| Crystal | Theory | Remark | Calculated band gap E_g of the bottom layer [eV] | Calculated band gap E_g of the top layer [eV] |
|---|---|---|---|---|
| vertical WSTe/BiTeBr heterostructure of monolayers | HSE06 with r2SCAN's spin-orbit shift | unreliable, as it has next to no gap | 1.41 | 1.65 |
| vertical PtSSe/PtS2 heterostructure of monolayers | HSE06 with r2SCAN's spin-orbit shift | - | 2.62 | 2.11 |
| vertical GeH/GaSe heterostructure of monolayers | HSE06 with r2SCAN's spin-orbit shift | - | 2.98 | 1.95 |
| vertical MgPSe3/ZrNI heterostructure of monolayers | HSE06 with r2SCAN's spin-orbit shift | - | 1.17 | 3.04 |
| vertical WSe2/WSTe heterostructure of monolayers | HSE06 with r2SCAN's spin-orbit shift | - | 1.65 | 1.72 |
| YOI on GeSe | HSE06 with r2SCAN's spin-orbit shift | - | 1.82 | 4.44 |
| vertical HfNBr/ZrNCl heterostructure of monolayers | HSE06 with r2SCAN's spin-orbit shift | - | 2.88 | 2.97 |
| vertical MoTe2/ZrSSe heterostructure of monolayers | HSE06 with r2SCAN's spin-orbit shift | unreliable, as it has next to no gap | 1.38 | 1.37 |
| CaFI on PtSe2 | HSE06 with r2SCAN's spin-orbit shift | - | 1.74 | 5.25 |
| vertical MgCl2/BiITe heterostructure of monolayers | HSE06 with r2SCAN's spin-orbit shift | - | 1.17 | 7.44 |
| vertical BN/ZrSSe heterostructure of monolayers | HSE06 with r2SCAN's spin-orbit shift | - | 1.38 | 5.65 |
| vertical PtTeS/ZrSeS heterostructure of monolayers | HSE06 with r2SCAN's spin-orbit shift | - | 1.38 | 1.23 |